At the GAM level, a (100) slab of tetragonal ordered Mg0.4Zn0.6S (space group I-4m2) (film thickness 7.7 Å) shows an ionisation energy of 6.36 eV. According to HSE06, a Sb-on-Si substitution in monoclinic MgCu2SiSe3Te (space group Cm) (site fraction 1/4) has a calculated max. energy gap near E_F of 1.071 eV and a calculated electronic gap between occupied and empty levels of 0.000 eV. At the r²SCAN level, Fe substituting for Sn in Cu2ZnSnS4 (space group I-42m) (1 in 4) shows a length of lattice vector a of 5.366 Å, a lattice constant c of 10.80 Å, an average distance from the impurity site to the 4 nearest atoms of 2.284 Å and a change in cell volume per atom of -1.872 %. At the r²SCAN level, orthorhombic YTiCu2Pd4 (space group Pmm2) shows a DOS within ~0.4 eV of E_F of 0.529 states/eV per atom and an energy of mixing ΔE_mix (reference states: YTiPd6 and YTiCu6, both in space group Pmm2) of -39.24 meV per atom. According to r2SCAN+D3(BJ)+SOC, a (100) slab of alpha-yttrium sulfofluoride (film thickness 14.9 Å) has an ionisation energy of 5.80 eV. At the vdW-DF2 level, a Sb-on-Te substitution (site 1 of 3) in orthorhombic ordered W0.5Mo0.5Se0.5Te1.5 (space group Pmm2) (site fraction 1/12) shows a substitution energy E_sub of 1.07 eV. According to PBEsol, EuAuZn2Ge (space group Fmm2) has a bulk modulus B_0 of 83 GPa. According to HSE06, an As-on-Se substitution in rhombohedral ordered PbS0.25Se0.25Te0.5 (space group R-3m) (site fraction 1/4) has a calculated max. energy gap near E_F of 0.586 eV and a calculated electronic gap between occupied and empty levels of 0.000 eV. According to SG4, rhombohedral Mg2Au4AgAl (space group R-3m) has a DOS within ~0.2 eV of E_F of 0.261 states/eV per atom. At the HSE06 level, monoclinic Pb7Se6Te (space group C2/m) shows a calculated band gap E_g of 0.78 eV. According to BEEF-vdW, a neutral Pb-on-Ba antisite in BaPbO3 (space group Imma) (30-atom cell, from the pure elements) (remark: doubtful: it includes the strain energy of another functional's geometry) has a formation enthalpy of 3.87 eV. At the HSE06 level, the (010) surface of ScNiGa2 (space group Cmcm) (18.9 Å film) shows a DOS within ~0.2 eV of E_F of 0.356 states/eV per atom. At the HSE06 level, neutral Hg on the S site in tetragonal Cd2HgSTe2 (space group I-4m2) (30-atom simulation cell) shows a calculated max. energy gap near E_F of 0.637 eV, a calculated electronic gap between occupied and empty levels of 0.196 eV, a total magnetization of the cell of 2 μ_B and a maximum spin magnetic moment on a single atom of 0.177 μ_B. According to HSE06, a Li-on-Zn substitution (site 3 of 3) in monoclinic SrZn3 (space group C2/m) (site fraction 1/27) has a substitution energy E_sub of 0.13 eV. At the LDA level, the neutral Ag self-interstitial in hexagonal YAg6Al4 (space group P-6m2) (33-atom simulation cell) shows a DOS within ~0.4 eV of E_F of 0.292 states/eV per atom. At the r²SCAN level, a (001) slab of FeSi-type PtAl (film thickness 9.7 Å) shows a WF of 4.55 eV.